monoclinic W2Mo2S5Se3 (Pm, monoclinic), -2.4% [100] uniaxial strain by GFN1-xTB (tight binding) (remark: doubtful) => reciprocal of the direction-averaged inverse hole effective mass 1.052 m_0
cubic VCo2Ge (Fm-3m, cubic) by PW91 => net magnetic moment μ 0.75 Bohr magnetons per atom